Simulation summary

- a-InGaZnO4 (low density, 5.53 g/cc), H atom (neighbours In at 1.84 Å (which has 5 O), In at 2.30 Å (5 O); nearest O at 2.63 and 2.67 Å) at interstitial H (charge -1; as H on metal; nearest metals In at 1.8 Å, In at 2.3 Å, Ga at 3.2 Å, Zn at 3.5 Å and Ga at 3.5 Å): HSE06 on r2SCAN geometries (remark: such values missed their lab check, which had only other elements; a learned potential made the glass; usually not the lowest form at this charge) electric quadrupole coupling constant C_Q of the ²H nucleus 0.040 MHz, quadrupolar asymmetry parameter ηQ 0.38